Simulation summary

CsMgAgTe<sub>2</sub> (I-4m2) / PBEsol / static dielectric constant ε<sub>0</sub> 11
Li<sub>2</sub>PdH<sub>6</sub> (Fm-3m) / PBEsol / static dielectric constant ε<sub>0</sub> 11
RbYRuH<sub>6</sub> (F-43m) / PBEsol / static dielectric constant ε<sub>0</sub> 36
CsAgSiC (Ama2) / PBEsol (remark: doubtful) / static dielectric constant ε<sub>0</sub> 9